r2SCAN run on Cr4InGeN2 (P-6m2) finished: mean interband ε″ (800–2500 nm) = 32
r2SCAN run on Rb3Cu8Se6 (C2/m) finished: mean interband ε″ (800–2500 nm) = 1.5
r2SCAN run on IrZn2Al (I4/mmm) finished: mean interband ε″ (800–2500 nm) = 7.4
r2SCAN run on BaPd3Si (Imma) finished: mean interband ε″ (800–2500 nm) = 18
r2SCAN run on Y2Sc2Sn2O (I4/mmm) finished: mean interband ε″ (800–2500 nm) = 18
r2SCAN+rVV10 run on ScLa3Te4 (Cmmm) finished: mean interband ε″ (800–2500 nm) = 4.2
r2SCAN+rVV10 run on BiScS2 (P2/c) finished: mean interband ε″ (800–2500 nm) = 1.1
r2SCAN run on Sc7Ru3 (C2/m) finished: mean interband ε″ (800–2500 nm) = 32
r2SCAN run on Sr2Cu3AgP4 (P-4m2) finished: mean interband ε″ (800–2500 nm) = 16
r2SCAN run on NiZr4Si4 (C2/m) finished: mean interband ε″ (800–2500 nm) = 31
r2SCAN run on Pd8ScSb2 (C2/m) finished: mean interband ε″ (800–2500 nm) = 45
r2SCAN run on In2RhS4 (Imma) finished: mean interband ε″ (800–2500 nm) = 8.2
r2SCAN run on MnWV2 (P4/mmm) finished: mean interband ε″ (800–2500 nm) = 39
r2SCAN run on Au4MgLa2Ge3 (P-4m2) finished: mean interband ε″ (800–2500 nm) = 30
r2SCAN run on ZnCuTi4N2 (P-6m2) finished: mean interband ε″ (800–2500 nm) = 37
r2SCAN run on Sn4Pd2Sr3 (C2/m) finished: mean interband ε″ (800–2500 nm) = 16
r2SCAN run on Y2ScPt7P3 (I-4m2) finished: mean interband ε″ (800–2500 nm) = 23
r2SCAN run on Mg3HfIr4 (P4/mmm) finished: mean interband ε″ (800–2500 nm) = 17
r2SCAN run on Zn10Au6Pt (P-31m) finished: mean interband ε″ (800–2500 nm) = 56
r2SCAN run on Y3AgIn5 (P-62m) finished: mean interband ε″ (800–2500 nm) = 31
r2SCAN run on CuFeTi4 (P4/mmm) finished: mean interband ε″ (800–2500 nm) = 38
r2SCAN run on Ru5V4Li (P4/mmm) finished: mean interband ε″ (800–2500 nm) = 45
r2SCAN run on PtPd4Ti2 (C2/m) finished: mean interband ε″ (800–2500 nm) = 35
r2SCAN run on CoFe2V (P4/mmm) finished: mean interband ε″ (800–2500 nm) = 29